## CuGaSn₂O₆ (R3), neutral copper-on-gallium antisite defect, 40-site supercell, all Δμ = 0 relative to the elemental phases
r²SCAN results
remark: doubtful: a missing or small moment may come from starting with too little spin, or none
energy of formation: 3.01 eV

## Sc2GeO5 (C2/c), neutral O vacancy (site 7 of 8), 48-atom cell
HSE results
calculated width of the largest electronic gap close to E_F: 3.801 eV
calculated gap between the highest occupied and lowest unoccupied levels: 2.295 eV